DFT results

Cu4Ge2SeS5 (P1); r2SCAN meta-GGA; average distance d_avg from S to the 4 nearest atoms 2.287 Å
Cu₄LaAsP₂ (No. 129), neutral Cu on the La site (Cu_La), 32-atom cell; r2SCAN meta-GGA; DOS within ~0.4 eV of EF 0.237 states/eV per atom
ordered Mg₀.₄Cd₀.₆S₀.₂Te₀.₈ (No. 160); DFT (PBEsol); average electron effective mass 0.11 mₑ
InPdPtCa (No. 216), (110)-oriented surface, 7.1 Å film; r2SCAN meta-GGA; DOS within ~0.2 eV of EF 0.391 states/eV per atom